formula & method & remark & distance to the nearest S atom (at its lowest site) [Å] & height above the clean surface's outermost atom (at its lowest site) [Å] & Bader charge (at its lowest site) [e] & magnitude of its Hirshfeld spin moment (at its lowest site) [μB] \\
\hline
Zr adatom on single-layer 1T-ZrS$_2$ & r2SCAN+rVV10 & may depend on the cell and k-mesh & 2.43 & 1.04 & 1.52 & 0.91 \\